DFT results

Formula & Symmetry & Case & Functional & Remark & Result \\
\hline
CdInPS & R3m & Na on Cd's site & the study of a defect (r2SCAN+rVV10, along one configuration coordinate) & - & total Huang-Rhys (HR) factor of the defect centre 22.1; RT width of the acceptor PL band 0.38 eV \\
luzonite-type In0.25Ga0.75As & - & - & r2SCAN+rVV10 & - & magnetic moment 0.00 μB/atom \\
CaMg2N2 & P-3m1 & neutral nitrogen-site vacancy (VN), N-rich limit & DFT (r2SCAN) & - & E_f 4.77 eV \\
Ca2NiRh3 & R-3m & (0001) slab, NSP calculation & DFT (r2SCAN) & - & WF 2.45 eV \\
Ba2Cu2S3 & C2/m & - & r2SCAN+rVV10 & - & ΔEf -1.43 eV atom⁻¹ \\
Ca3Nb3B12F & P-62m & NSP calculation & DFT (r2SCAN) & - & V/N 10.5 Å³/atom \\
Ba6ZrO8 & Fm-3m & (111) surface & DFT (r2SCAN) & - & surface formation energy 0.67 J m-2 \\
HfTa2N & P4/nmm & interstitial He & DFT (r2SCAN) & in a cell of 16 atoms & interstitial helium binding energy -3.49 eV; ΔV_rel(He_i) 4.1 Å^3 \\
Ti2VMo2 & R-3m & (10-11) slab & DFT-PBEsol & - & surface formation energy 2.64 J m-2 \\
K2NaInAs2 & Ibam & - & HSEsol & - & theoretical bandgap 1.35 eV \\
K2NiF4-type Sr2VO4 & - & (001) slab, on: anion, u: V 3 & r2SCAN+U with 3 eV on V & - & E_ads(H) on an anion -0.56 eV \\
Sc2In4O9 & P-3c1 & - & DFT (r2SCAN) & - & effective electron mass mn* in the direction of lowest mass 0.32 m0; m*e along the heaviest axis 0.36 m0; energy of the next band above the CBM at the same k-point, relative to the CBM 1.14 eV; minimum energy separation to the next conduction band for states near the CBM 0.82 eV; energy separation between the CBM and the opposite-spin conduction band edge 0.00 eV; effective hole mass mh* along the direction of smallest mass 1.97 m0 \\
Mn21O40 & P1 & - & r2SCAN+U & - & maximum local moment m_max 3.98 Bohr magnetons; net magnetization 1.02 T; energy gain of the FM state over the most stable alternative spin configuration -2 meV per magnetic atom \\
In3BiTe & P3m1 & - & r2SCAN+rVV10 & - & crystal density 6.45 g/cm^3; energy relative to competing phases 78 meV/atom; cohesive energy 2.71 eV atom⁻¹; density of states at the Fermi level 0.15 per eV per atom \\
Mg2Ag5Sn & Pbam & - & DFT (r2SCAN) & - & rigidity modulus 24 GPa; Young's modulus 65 GPa \\
HgAsP & R3m & (11-20) slab & DFT (r2SCAN) & on (11−20), nearest to As and P & ΔE‡_diss from H2(g) (r²SCAN) 0.979 eV; transition-state energy ETS for dissociative adsorption of H2 (r²SCAN) 0.98 eV \\